At the PET-OMAD-S+D3(BJ) (machine-learned potential) level, ordered ZrSnS3.5Se0.5 in #156 shows a second-order elastic constant C44 of 16.70 GPa and a Poisson's ratio νH in the Hill approximation of 0.241.
At the r2SCAN meta-GGA level, Ba2UMnO6 in #225 shows a magnetic moment per atom of 0.50 μB/atom.
According to SCAN, CoPtAl6 in #187 has a theoretical E_gap of 0.00 eV.
According to TM, Hf2Ti2IrCu in #123 ((001) biaxial strain, ε = -3.6%) has a density of states N(E) averaged over approximately EF ± 0.2 eV of 0.532 states/eV per atom.